DFT results

* gas-phase ligand exchange Cu(iPr-amd) + SiH3N(CH3)2 → Cu(N(CH3)2) + SiH3N(C(CH3)(NCH(CH3)2))(CH(CH3)2), iPr-amd: N,N'-diisopropylacetamidinate: transition-state theory with Eckart tunneling on PW6B95-D3(BJ)//ωB97X-D3(BJ) (remark: not checked against measurements; in ωB97M-V at 300 °C it's limited by the products' separation, so only an upper bound; overstated, as the saddle lies below the reactants) log₁₀ of the rate coefficient in cm³ molecule⁻¹ s⁻¹ at 100 °C in the high-pressure limit -21.3, log₁₀ of the rate coefficient in cm³ molecule⁻¹ s⁻¹ at 200 °C in the high-pressure limit -18.9, log₁₀ of the rate coefficient in cm³ molecule⁻¹ s⁻¹ at 300 °C in the high-pressure limit -17.2, log₁₀ of the rate coefficient in cm³ molecule⁻¹ s⁻¹ at 400 °C in the high-pressure limit -16.1
* reaction of Ir(CH2CHCH2)(CO)3 with CH3OH to form Ir(CH3O)(CO)3 and CH3CHCH2 in the gas phase: transition-state theory with Eckart tunneling on PBE0-D3(BJ)//ωB97X-D3(BJ) (remark: the same calculation in ωB97M-V missed its lab check on rates) log₁₀ of the rate coefficient in cm³ molecule⁻¹ s⁻¹ at 100 °C in the high-pressure limit -24.2, log₁₀ of the rate coefficient in cm³ molecule⁻¹ s⁻¹ at 200 °C in the high-pressure limit -22.2, log₁₀ of the rate coefficient in cm³ molecule⁻¹ s⁻¹ at 300 °C in the high-pressure limit -20.9, log₁₀ of the rate coefficient in cm³ molecule⁻¹ s⁻¹ at 400 °C in the high-pressure limit -19.9
* gas-phase oxidative addition Ru(PhEt) + CH3OH → RuH(CH3O)(PhEt), PhEt: ethylbenzene: transition-state theory with Eckart tunneling on r²SCAN-D4//ωB97X-D3(BJ) (ωB97X-V for some structures) (remark: the same calculation in ωB97M-V missed its lab check on rates; needs a change of spin, so may be far slower; may be far slower at low pressure) log10 of the high-pressure-limit rate constant (cm³ molecule⁻¹ s⁻¹) for the singlet pathway at 100 °C -11.2, log10 of the high-pressure-limit rate constant (cm³ molecule⁻¹ s⁻¹) for the singlet pathway at 200 °C -12.2, log10 of the high-pressure-limit rate constant (cm³ molecule⁻¹ s⁻¹) for the singlet pathway at 300 °C -12.7, log10 of the high-pressure-limit rate constant (cm³ molecule⁻¹ s⁻¹) for the singlet pathway at 400 °C -13.1
* the gas-phase protolysis WO2Cl2 + N2H4 → WO2(NH2NH)Cl + HCl: transition-state theory with Eckart tunneling on r²SCAN-D4//ωB97X-D3(BJ) (remark: the same calculation in ωB97M-V missed its lab check on rates) log₁₀ of the rate coefficient in cm³ molecule⁻¹ s⁻¹ at 100 °C in the high-pressure limit -15.3, log₁₀ of the rate coefficient in cm³ molecule⁻¹ s⁻¹ at 200 °C in the high-pressure limit -15.2, log₁₀ of the rate coefficient in cm³ molecule⁻¹ s⁻¹ at 300 °C in the high-pressure limit -15.0, log₁₀ of the rate coefficient in cm³ molecule⁻¹ s⁻¹ at 400 °C in the high-pressure limit -14.9
* protolytic cleavage of a ligand from NbCl5 by (CH3)2NNH2 yielding Nb(CH3N(CH3)NH)Cl4 and HCl in the gas phase: transition-state theory with Eckart tunneling on ωB97M-V//ωB97X-D3(BJ) (remark: this method missed its lab check on rates; overstated, as the saddle lies below the reactants) log₁₀ of the rate coefficient in cm³ molecule⁻¹ s⁻¹ at 100 °C in the high-pressure limit -13.5, log₁₀ of the rate coefficient in cm³ molecule⁻¹ s⁻¹ at 200 °C in the high-pressure limit -13.9, log₁₀ of the rate coefficient in cm³ molecule⁻¹ s⁻¹ at 300 °C in the high-pressure limit -14.1, log₁₀ of the rate coefficient in cm³ molecule⁻¹ s⁻¹ at 400 °C in the high-pressure limit -14.2
* reaction of Al(CH3)3 with HI to form Al(CH3)2I and CH4 in the gas phase: transition-state theory with Eckart tunneling on CCSD(T)//ωB97X-D3(BJ) (remark: the same calculation in ωB97M-V missed its lab check on rates; its basis overbinds saddles with such heavy atoms, so the barrier is probably too low) log₁₀ of the rate coefficient in cm³ molecule⁻¹ s⁻¹ at 100 °C in the high-pressure limit -14.4, log₁₀ of the rate coefficient in cm³ molecule⁻¹ s⁻¹ at 200 °C in the high-pressure limit -14.1, log₁₀ of the rate coefficient in cm³ molecule⁻¹ s⁻¹ at 300 °C in the high-pressure limit -13.8, log₁₀ of the rate coefficient in cm³ molecule⁻¹ s⁻¹ at 400 °C in the high-pressure limit -13.6
* gas-phase oxidative addition Pt(CH3)2(cod) + HI → PtH(CH3)2(cod)I, cod: 1,5-cyclooctadiene: transition-state theory with Eckart tunneling on r²SCAN-D4//ωB97X-D3(BJ) (remark: the same calculation in ωB97M-V missed its lab check on rates; may be far slower at low pressure) log₁₀ of the rate coefficient in cm³ molecule⁻¹ s⁻¹ at 100 °C in the high-pressure limit -19.1, log₁₀ of the rate coefficient in cm³ molecule⁻¹ s⁻¹ at 200 °C in the high-pressure limit -18.0, log₁₀ of the rate coefficient in cm³ molecule⁻¹ s⁻¹ at 300 °C in the high-pressure limit -17.3, log₁₀ of the rate coefficient in cm³ molecule⁻¹ s⁻¹ at 400 °C in the high-pressure limit -16.8
* gas-phase ligand-exchange reaction VOCl3 + Si2H6 → VH(O)Cl2 + SiH3SiH2Cl: transition-state theory with Eckart tunneling on PBE0-D3(BJ)//ωB97X-D3(BJ) (remark: not checked against measurements) log₁₀ of the rate coefficient in cm³ molecule⁻¹ s⁻¹ at 100 °C in the high-pressure limit -26.9, log₁₀ of the rate coefficient in cm³ molecule⁻¹ s⁻¹ at 200 °C in the high-pressure limit -24.3, log₁₀ of the rate coefficient in cm³ molecule⁻¹ s⁻¹ at 300 °C in the high-pressure limit -22.5, log₁₀ of the rate coefficient in cm³ molecule⁻¹ s⁻¹ at 400 °C in the high-pressure limit -21.3
* gas-phase abstraction from AlH(CH3)2 by OH to form AlH(CH2)(CH3) and H2O: transition-state theory with Eckart tunneling on PBE0-D3(BJ)//ωB97X-D3(BJ) (remark: in ωB97M-V at 300 °C it's limited by collisions, so only an upper bound; overstated, as the saddle lies below the reactants; the pair may be trapped as a complex) log₁₀ of the rate coefficient in cm³ molecule⁻¹ s⁻¹ at 100 °C in the high-pressure limit -9.2, log₁₀ of the rate coefficient in cm³ molecule⁻¹ s⁻¹ at 200 °C in the high-pressure limit -9.2, log₁₀ of the rate coefficient in cm³ molecule⁻¹ s⁻¹ at 300 °C in the high-pressure limit -9.1, log₁₀ of the rate coefficient in cm³ molecule⁻¹ s⁻¹ at 400 °C in the high-pressure limit -9.1
* the gas-phase addition RuO4 + NH3 → RuO2(NH2O)(OH): transition-state theory with Eckart tunneling on PW6B95-D3(BJ)//ωB97X-D3(BJ) (remark: not checked against measurements; part of the path wasn't followed, so the barrier may be higher; may be far slower at low pressure) log₁₀ of the rate coefficient in cm³ molecule⁻¹ s⁻¹ at 100 °C in the high-pressure limit -24.0, log₁₀ of the rate coefficient in cm³ molecule⁻¹ s⁻¹ at 200 °C in the high-pressure limit -21.6, log₁₀ of the rate coefficient in cm³ molecule⁻¹ s⁻¹ at 300 °C in the high-pressure limit -20.0, log₁₀ of the rate coefficient in cm³ molecule⁻¹ s⁻¹ at 400 °C in the high-pressure limit -18.8
* gas-phase formation of MoO2(SiH3)F and SiH3F from MoO2F2 and Si2H6 by silylation: transition-state theory with Eckart tunneling on PW6B95-D3(BJ)//ωB97X-D3(BJ) (remark: not checked against measurements) log₁₀ of the rate coefficient in cm³ molecule⁻¹ s⁻¹ at 100 °C in the high-pressure limit -30.6, log₁₀ of the rate coefficient in cm³ molecule⁻¹ s⁻¹ at 200 °C in the high-pressure limit -27.2, log₁₀ of the rate coefficient in cm³ molecule⁻¹ s⁻¹ at 300 °C in the high-pressure limit -25.0, log₁₀ of the rate coefficient in cm³ molecule⁻¹ s⁻¹ at 400 °C in the high-pressure limit -23.4
* gas-phase oxidative addition Ru(Me-amd)2(CO) + NH3 → RuH(Me-amd)2(NH2)(CO), Me-amd: N,N'-dimethylacetamidinate: transition-state theory with Eckart tunneling on PBE0-D3(BJ)//ωB97X-D3(BJ) (remark: the same calculation in ωB97M-V missed its lab check on rates; may be far slower at low pressure) log₁₀ of the rate coefficient in cm³ molecule⁻¹ s⁻¹ at 100 °C in the high-pressure limit -27.5, log₁₀ of the rate coefficient in cm³ molecule⁻¹ s⁻¹ at 200 °C in the high-pressure limit -24.7, log₁₀ of the rate coefficient in cm³ molecule⁻¹ s⁻¹ at 300 °C in the high-pressure limit -22.7, log₁₀ of the rate coefficient in cm³ molecule⁻¹ s⁻¹ at 400 °C in the high-pressure limit -21.3
* gas-phase formation of Al(SiHCl2)(CH3)2 and H2 from AlH(CH3)2 and SiH2Cl2 by silylation: transition-state theory with Eckart tunneling on CCSD(T)//ωB97X-D3(BJ) (remark: not checked against measurements) log₁₀ of the rate coefficient in cm³ molecule⁻¹ s⁻¹ at 100 °C in the high-pressure limit -30.0, log₁₀ of the rate coefficient in cm³ molecule⁻¹ s⁻¹ at 200 °C in the high-pressure limit -26.8, log₁₀ of the rate coefficient in cm³ molecule⁻¹ s⁻¹ at 300 °C in the high-pressure limit -24.6, log₁₀ of the rate coefficient in cm³ molecule⁻¹ s⁻¹ at 400 °C in the high-pressure limit -23.1
* gas-phase reaction WF6 + cyclo[OSiH2OSiH2] → W(OSiH2OSiH2F)F5, second reactant: a molecular model of a siloxane ring of two Si; surface modeled: silica: transition-state theory with Eckart tunneling on CCSD(T)//ωB97X-D3(BJ) (remark: not checked against measurements; overstated, as the saddle lies below the reactants; its basis overbinds saddles with such heavy atoms, so the barrier is probably too low) log₁₀ of the rate coefficient in cm³ molecule⁻¹ s⁻¹ at 100 °C in the high-pressure limit -13.5, log₁₀ of the rate coefficient in cm³ molecule⁻¹ s⁻¹ at 200 °C in the high-pressure limit -13.7, log₁₀ of the rate coefficient in cm³ molecule⁻¹ s⁻¹ at 300 °C in the high-pressure limit -13.8, log₁₀ of the rate coefficient in cm³ molecule⁻¹ s⁻¹ at 400 °C in the high-pressure limit -13.8
* oxidative addition reaction RuCl2(CO)2 + HCl → RuHCl3(CO)2 in the gas phase: transition-state theory with Eckart tunneling on r²SCAN-D4//ωB97X-D3(BJ) (remark: the same calculation in ωB97M-V missed its lab check on rates; may be far slower at low pressure) log₁₀ of the rate coefficient in cm³ molecule⁻¹ s⁻¹ at 100 °C in the high-pressure limit -21.6, log₁₀ of the rate coefficient in cm³ molecule⁻¹ s⁻¹ at 200 °C in the high-pressure limit -19.8, log₁₀ of the rate coefficient in cm³ molecule⁻¹ s⁻¹ at 300 °C in the high-pressure limit -18.6, log₁₀ of the rate coefficient in cm³ molecule⁻¹ s⁻¹ at 400 °C in the high-pressure limit -17.7
* gas-phase abstraction reaction of H atoms with SiH3I to give SiH3 and HI: transition-state theory with Eckart tunneling on ωB97M-V//ωB97X-D3(BJ) log₁₀ of the rate coefficient in cm³ molecule⁻¹ s⁻¹ at 100 °C in the high-pressure limit -14.1, log₁₀ of the rate coefficient in cm³ molecule⁻¹ s⁻¹ at 200 °C in the high-pressure limit -13.1, log₁₀ of the rate coefficient in cm³ molecule⁻¹ s⁻¹ at 300 °C in the high-pressure limit -12.5, log₁₀ of the rate coefficient in cm³ molecule⁻¹ s⁻¹ at 400 °C in the high-pressure limit -12.0